DFT results

At the HISS level, an As dangling bond (backed by two Ga and one Al) with added OH near the interface of Al2O3 on As-terminated GaAs(001) (in the GaAs layer, 1.0 Å from its lower arsenic-terminated (001) boundary with Al2O3 (interface 2)) (remark: one site in one model; the site was built around H, so may be tight; a lower structure may be missing; the passivant also bonds to other atoms; not checked against measurements) shows a passivation reaction energy (negative if exothermic) exchanging atoms with O2 molecules and H2 molecules (Fermi level at mid-gap of GaAs) of -2.91 eV and a passivation reaction energy (negative if exothermic) from H2O, releasing 1/2 H2 (Fermi level at mid-gap of GaAs) of -0.16 eV.

At the DFT-HSE06 level, the Ge dangling bond backed by Ge_2O, with added OH, in the interface region of GeO2 on a Ge(001) substrate (at a depth of 0.8 Å in the Ge from interface 1) (remark: one site in one model; the site was built around H, so may be tight; a lower structure may be missing; the passivant also bonds to other atoms; its depth differs with its charge; not checked against measurements) shows a passivation reaction energy (negative if exothermic) exchanging atoms with O2 molecules and H2 molecules (Fermi level at mid-gap of Ge) of -3.23 eV and a passivation reaction energy (negative if exothermic) from H2O, releasing 1/2 H2 (Fermi level at mid-gap of Ge) of -0.61 eV.